When La2BiN [#129] is calculated with DFT-r2SCAN, the transmittance of daylight through a film 200 nm thick is 0.00 %, the plasmonic quality −ε1/ε2 at 555 nm is 0.00, the reflectance at 555 nm is 37 % and the contrast of the reflectance between polarisations at 555 nm is 6 points.

We ran DFT-r2SCAN on BaCuBi [#194] and found that its transmittance of daylight through a film 200 nm thick is 0.00 %, its plasmonic quality −ε1/ε2 at 555 nm is 0.00, its reflectance at 555 nm is 49 % and its contrast of the reflectance between polarisations at 555 nm is 14 points.

When Mn2CoAl [#216] is calculated with DFT-r2SCAN, the transmittance of daylight through a film 200 nm thick is 0.00 %, the plasmonic quality −ε1/ε2 at 555 nm is 0.00, the reflectance at 555 nm is 52 % and the contrast of the reflectance between polarisations at 555 nm is 0 points.

When MnRhZn6 [#225] is calculated with DFT-r2SCAN, the transmittance of daylight through a film 200 nm thick is 0.00 %.

We ran DFT-r2SCAN on DyAgSi [#189] and found that its transmittance of daylight through a film 200 nm thick is 0.00 %, its plasmonic quality −ε1/ε2 at 555 nm is 0.00, its reflectance at 555 nm is 46 % and its contrast of the reflectance between polarisations at 555 nm is 5 points.

When ordered CdSnSb0.5As1.5 [#5] is calculated with r2SCAN+rVV10, the transmittance of daylight through a film 200 nm thick is 0.00 %, the plasmonic quality −ε1/ε2 at 555 nm is 0.00, the reflectance at 555 nm is 36 % and the contrast of the reflectance between polarisations at 555 nm is 4 points.

When Cu2SnTe3 [Imm2] is calculated with DFT-r2SCAN, the transmittance of daylight through a film 200 nm thick is 0.00 %, the plasmonic quality −ε1/ε2 at 555 nm is 0.00, the reflectance at 555 nm is 34 % and the contrast of the reflectance between polarisations at 555 nm is 9 points.

When WC-type ZrSe [P-6m2] is calculated with DFT-r2SCAN, the transmittance of daylight through a film 200 nm thick is 0.00 %, the plasmonic quality −ε1/ε2 at 555 nm is 0.00, the reflectance at 555 nm is 46 % and the contrast of the reflectance between polarisations at 555 nm is 5 points.

When NaZn4Sb3 [#194] is calculated with r2SCAN+rVV10, the transmittance of daylight through a film 200 nm thick is 1 %, the plasmonic quality −ε1/ε2 at 555 nm is 0.00, the reflectance at 555 nm is 44 % and the contrast of the reflectance between polarisations at 555 nm is 3 points.